DFT results

barium magnesium silver silicide (BaMg$_2$AgSi) (space group I4mm, No. 107) by hybrid DFT (HSE06) -> theoretical bandgap 0.00 eV
Zr$_2$VAl$_3$ intermetallic (space group R$\bar{3}$m, No. 166), silicon on the aluminum site ($\mathrm{Si_{Al}}$), 1/12 substitution by DFT (r2SCAN) -> energy of substitution -0.42 eV
CoSn$_4$ intermetallic (space group I4$_1$/acd, No. 142) by r2SCAN+rVV10 -> mean density of states in a window of roughly ±0.4 eV centred on E$_F$ 0.409 states/eV per atom
PbCd2STe2 (space group P3m1), neutral S vacancy, 24-atom cell by DFT-PBEsol (remark: doubtful) -> theoretical largest eigenvalue gap in the neighborhood of the Fermi level 0.399 eV
CoPt$_2$Ni$_4$ intermetallic, (100) film, ≈8-Å-thick layer with the outermost Pt substituted by Au, indices in the ordered crystal's lattice basis by DFT (r2SCAN) (remark: doubtful: the cell isn't fully relaxed) -> electron work function 4.86 eV
SrGeP2O8 (space group C2/c), neutral P interstitial, 48-atom cell by vdW-DF -> M$_{tot}$ per cell 1 μB, maximum local spin moment 0.510 μB
PrFe2Si2 (space group I4/mmm), (101) surface, 7.3 Å film by DFT-PBEsol -> electron work function 4.66 eV
Nb3Rh (space group Pm-3n), Li substituting for Nb, 1 in 24 by DFT (r2SCAN) -> mean density of states in a window of roughly ±0.4 eV centred on E$_F$ 0.764 states/eV per atom